Calculated properties

Formula; Symmetry; Case; Theory; Remark; Result; measured
TaAsBr; R3m; free-standing 2D crystal, number of layers: 2; GGA-PBEsol; -; density of states N(E) averaged over approximately EF ± 0.2 eV 0.991 states/eV per atom; -
(001) rock salt TiN surface; Fm-3m; 6.4 Å thick film; PW91; -; density of states N(E) averaged over approximately EF ± 0.2 eV 0.408 states/eV per atom; -
B2 CoFe; -; -; GGA-PBE; -; "density of states N(E) averaged over approximately EF ± 0.2 eV 0.724 states/eV per atom; avg. Fermi velocity vF 3.818 10⁵ m/s; degree of spin polarisation around EF -56.62 %; largest on-site spin moment 2.780 Bohr magnetons"; ordered moment = 2.9 μB (for Fe, ordered alloy, neutron diffraction and magnetometer)
HfMoN2; P-6m2; -; r2SCAN meta-GGA; -; "density of states N(E) averaged over approximately EF ± 0.2 eV 0.242 states/eV per atom; avg. Fermi velocity vF 2.271 10⁵ m/s"; -
(001) PdNi surface; C2/m; 4.3 Å thick film; GGA-PBEsol; -; "density of states N(E) averaged over approximately EF ± 0.2 eV 1.658 states/eV per atom; degree of spin polarisation around EF -69.40 %; largest on-site spin moment 0.835 Bohr magnetons"; -
Al; -; thin (111)-oriented layer, approximately 12 Å thick; r²SCAN+D4; doubtful: the k-mesh, or the interpolation on it, may be too coarse; density of states N(E) averaged over approximately EF ± 0.2 eV 0.475 states/eV per atom; -
(100) rutile VO2 surface; -; 11.4 Å thick film; BLYP; doubtful; density of states N(E) averaged over approximately EF ± 0.2 eV 0.708 states/eV per atom; -
RuPt; P-6m2; (11-20) surface, 5.5 Å film; DFT-LDA; -; density of states N(E) averaged over approximately EF ± 0.2 eV 1.746 states/eV per atom; -
bcc Li; -; -; GGA-PBEsol; -; "density of states N(E) averaged over approximately EF ± 0.2 eV 0.481 states/eV per atom; avg. Fermi velocity vF 8.367 10⁵ m/s"; -
(010) beta-ZrSi surface; Cmcm; 14.8 Å thick film; GGA-PBE; -; density of states N(E) averaged over approximately EF ± 0.2 eV 0.714 states/eV per atom; -
(010) PdNiSi2 surface; Pmn2_1; 16.1 Å thick film; r2SCAN meta-GGA; -; density of states N(E) averaged over approximately EF ± 0.2 eV 0.367 states/eV per atom; -
(110) TiAuCu2 surface; P4/mmm; 8.9 Å thick film; GGA-PBEsol; -; "density of states N(E) averaged over approximately EF ± 0.2 eV 0.883 states/eV per atom; degree of spin polarisation around EF 12.35 %; largest on-site spin moment 0.211 Bohr magnetons"; -
Ta2SnSe6; C2/m; free-standing 2D crystal, number of layers: 2; PBE+D3(BJ); -; density of states N(E) averaged over approximately EF ± 0.2 eV 0.320 states/eV per atom; -
Au; -; thin (111)-oriented layer, t ≈ 9 Å, outermost Au atoms replaced with Fe; revPBE; doubtful; density of states N(E) averaged over approximately EF ± 0.2 eV 0.616 states/eV per atom; -
Ca2P; R-3m; -; GGA-PBEsol; -; "density of states N(E) averaged over approximately EF ± 0.2 eV 0.623 states/eV per atom; avg. Fermi velocity vF 2.891 10⁵ m/s"; -
InGaPSb; R3m; -; GGA-PBEsol; -; density of states N(E) averaged over approximately EF ± 0.2 eV 0.144 states/eV per atom; -
CeAgSb2; P4/nmm; (100) surface, 6.5 Å film; GGA-PBEsol; -; "density of states N(E) averaged over approximately EF ± 0.2 eV 1.615 states/eV per atom; largest on-site spin moment 0.774 Bohr magnetons"; -
(11-20) LiIr surface; P-6m2; 7.9 Å thick film; RPBE; -; density of states N(E) averaged over approximately EF ± 0.2 eV 0.787 states/eV per atom; -
La3Sc; Imm2; -; AM05; -; "density of states N(E) averaged over approximately EF ± 0.2 eV 1.650 states/eV per atom; avg. Fermi velocity vF 2.237 10⁵ m/s"; -
TaC; -; thin (110)-oriented layer, t ≈ 9 Å, outermost Ta atoms replaced with Nb; GGA-PBEsol; -; density of states N(E) averaged over approximately EF ± 0.2 eV 0.350 states/eV per atom; -
LiLaVO4; P4/nmm; (100) surface, 5.7 Å film; GGA-PBE; -; "density of states N(E) averaged over approximately EF ± 0.2 eV 0.204 states/eV per atom; largest on-site spin moment 0.660 Bohr magnetons"; -
(101) AgAu surface; P4/mmm; 14.1 Å thick film; r2SCAN meta-GGA; -; density of states N(E) averaged over approximately EF ± 0.2 eV 0.247 states/eV per atom; -
InGa2As2Sb; P3m1; -; DFT-LDA; doubtful; density of states N(E) averaged over approximately EF ± 0.2 eV 0.031 states/eV per atom; -
Ag; -; (10-10) film, about 7 Å thick, with Au for the outermost Ag; LDA (VWN); doubtful; density of states N(E) averaged over approximately EF ± 0.2 eV 0.265 states/eV per atom; -
(0001) VAlO3 surface; R-3; 18.2 Å thick film; r2SCAN meta-GGA; -; "density of states N(E) averaged over approximately EF ± 0.2 eV 0.414 states/eV per atom; degree of spin polarisation around EF 100 %; largest on-site spin moment 1.825 Bohr magnetons"; -
PtGe4; P4/nbm; (101) surface, 5.7 Å film; GGA-PBE; -; density of states N(E) averaged over approximately EF ± 0.2 eV 0.390 states/eV per atom; -
delta-TiH2; -; -; PW91; -; "density of states N(E) averaged over approximately EF ± 0.2 eV 0.588 states/eV per atom; avg. Fermi velocity vF 1.886 10⁵ m/s"; -
(100) ZrGa3 surface; I4/mmm; 5.9 Å thick film; GGA-PBE; -; density of states N(E) averaged over approximately EF ± 0.2 eV 0.686 states/eV per atom; -
L12 TaCo3; Pm-3m; -; GGA-PBE; -; "density of states N(E) averaged over approximately EF ± 0.2 eV 0.868 states/eV per atom; avg. Fermi velocity vF 2.752 10⁵ m/s"; -
(100) Ti2Mo2CN surface; I-4m2; 4.2 Å thick film; GGA-PBEsol; -; density of states N(E) averaged over approximately EF ± 0.2 eV 0.787 states/eV per atom; -
1T-TiSe2; P-3m1; sheet, 3 layers; DFT-LDA; -; density of states N(E) averaged over approximately EF ± 0.2 eV 0.312 states/eV per atom; -
(010) NbW2Mo2 surface; Cm; 9.0 Å thick film; r2SCAN meta-GGA; -; density of states N(E) averaged over approximately EF ± 0.2 eV 0.743 states/eV per atom; -